Computed values

Compound & Symmetry & System & Method & Remark & Result \\
\hline
orthorhombic Hf1 O8 Ti2 Zr1 & Pmm2 & +2.4% [001] uniaxial strain & DFT (PBEsol) & - & strain energy 2.822 meV/atom; uniaxial normal stress (compression negative) 3.006 GPa \\
Ge1 Se1 Sn1 Te1 & - & isolated sheet, uniaxial strain of +1.6% in the sheet plane, transverse to the shortest primitive vector & PET-MAD-S 1.6 (machine-learned potential) & doubtful: it relaxed to a cell whose proportions differ from the given one's by over 8% & strain energy 0.654 meV/atom; uniaxial stress (tension positive) 0.180 N/m \\
rhombohedral Ge1 Si1 & R-3m & -1% equibiaxial strain in (0001) & Tersoff (force field) & - & strain energy 2.703 meV/atom; average in-plane stress (σ$_{xx}$ + σ$_{yy}$)/2 (tensile > 0) -2.062 GPa \\
CaCu5-type LaCo$_5$ & P6/mmm & -2% equibiaxial strain in (0001) & CHGNet 0.3.0 (machine-learned potential) & - & strain energy 5.631 meV/atom; average in-plane stress (σ$_{xx}$ + σ$_{yy}$)/2 (tensile > 0) -3.082 GPa \\
trigonal Mg2 O3 Zn1 & P-3m1 & -1% [0001] uniaxial strain & PET-OMat-S (machine-learned potential) & - & strain energy 0.884 meV/atom; uniaxial normal stress (compression negative) -2.837 GPa \\
monoclinic Ir5 Ru1 & C2/m & -3.6% [001] uniaxial strain & MACE-MPA-0 (machine-learned potential) & - & strain energy 39.69 meV/atom; uniaxial normal stress (compression negative) -25.08 GPa \\
trigonal Al3 In3 N5 P1 & P3m1 & +2.4% biaxial strain parallel to (0001), zero out-of-plane strain & DFT (PBEsol) & doubtful & strain energy 11.94 meV/atom \\
orthorhombic HZO & Pmmn & +2% equibiaxial strain in (001) & PET-OMAD-S+D3(BJ) (machine-learned potential) & - & strain energy 14.85 meV/atom; average in-plane stress (σ$_{xx}$ + σ$_{yy}$)/2 (tensile > 0) 10.75 GPa \\
orthorhombic Li1 N3 Si2 & Cmc2$_1$ & [100]–[001] shear strain: +1.12% & DFT-LDA & - & strain energy 0.394 meV/atom; shear stress τ 1.185 GPa \\
tetragonal Ba4 O1 Rb1 Sb3 & I4/mcm & +2% biaxial strain parallel to (001), zero out-of-plane strain & DFT (PBE) & - & strain energy 4.741 meV/atom; average in-plane stress (σ$_{xx}$ + σ$_{yy}$)/2 (tensile > 0) 1.011 GPa \\
thiospinel CuIr$_2$S$_4$ & - & -3% equibiaxial strain in (001) & PET-OMAD-S (machine-learned potential) & - & strain energy 18.85 meV/atom; average in-plane stress (σ$_{xx}$ + σ$_{yy}$)/2 (tensile > 0) -6.267 GPa \\
monoclinic Ge1 Si5 Sn2 & Cm & +1% [100] uniaxial strain & DFT (PBE) & - & strain energy 0.821 meV/atom; uniaxial normal stress (compression negative) 1.043 GPa \\
cubic barium zirconate & - & +1.6% biaxial strain parallel to (110), zero out-of-plane strain & DFT (PBE) & - & strain energy 7.867 meV/atom; average in-plane stress (σ$_{xx}$ + σ$_{yy}$)/2 (tensile > 0) 5.293 GPa \\
orthorhombic nickel monosilicide & Pmmn & +2.4% equibiaxial strain in (001) & PET-OMAD-S (machine-learned potential) & - & strain energy 11.85 meV/atom; average in-plane stress (σ$_{xx}$ + σ$_{yy}$)/2 (tensile > 0) 6.794 GPa \\
trigonal Cd2 Hg2 S3 Se1 & P3m1 & -1% equibiaxial strain in (10-10) & Stillinger-Weber (force field) & - & strain energy 1.816 meV/atom; average in-plane stress (σ$_{xx}$ + σ$_{yy}$)/2 (tensile > 0) -1.151 GPa \\
tin monoxide & - & isolated sheet, uniaxial strain of +2% parallel to the shortest primitive vector & DFT (PBEsol) & - & strain energy -0.237 meV/atom; uniaxial stress (tension positive) -0.121 N/m \\